Calculated properties

compound	space group	case	theory	net μ_spin per cell [μ_B]	maximum spin magnetic moment on a single atom [μ_B]
Li₆O₂ClBr	P4/mmm, tetragonal	neutral V(Li) (2-fold site), 30 atoms per supercell	AM05	0.946	0.306